First-principles data

- AgPd₂AuIn₂ (P3m1), -0.8% biaxial strain in the (11-20) plane: PET-OMAD-S (machine-learned potential) cell volume per atom 16.9 A^3/atom